[transition-state theory on HSE06-D3(BJ)//r2SCAN+rVV10] Ge(111) surface covered with adsorbed chlorine, reaction BH3(g) + Cl* → BH2* + HCl(g) (exchange with a surface group; the two bonds swap partners) at a surface Ge atom, 1.25 nm² cell (remark: not checked against measurements): log10 of the rate in s⁻¹ per unoccupied site for gas-phase reactant at 1 Torr crossing the barrier at 300 °C = -13.2, log10 of the rate in s⁻¹ per unoccupied site for gas-phase reactant at 1 Torr crossing the barrier at 400 °C = -10.9, log10 of the rate in s⁻¹ per unoccupied site for gas-phase reactant at 1 Torr crossing the barrier at 500 °C = -9.2
[transition-state theory on HSE06-D3(BJ)//r2SCAN+rVV10] SiO2(0001) face of α-quartz with a geminal silanol density of 9.7 per nm², reaction O-H* + AlMe3 → O-AlMe2* + CH4 (first ligand exchange), 1.44 nm² cell (remark: r2SCAN+rVV10 missed its lab check on barriers): log10 of the rate in s⁻¹ per unoccupied site for gas-phase reactant at 1 Torr crossing the barrier at 100 °C = 4.5, log10 of the rate in s⁻¹ per unoccupied site for gas-phase reactant at 1 Torr crossing the barrier at 200 °C = 3.3, log10 of the rate in s⁻¹ per unoccupied site for gas-phase reactant at 1 Torr crossing the barrier at 300 °C = 2.6, log10 of the rate in s⁻¹ per unoccupied site for gas-phase reactant at 1 Torr crossing the barrier at 400 °C = 2.1, lg(k/s⁻¹), adsorbed state → TS, at 100 °C = 5.3, lg(k/s⁻¹), adsorbed state → TS, at 200 °C = 6.8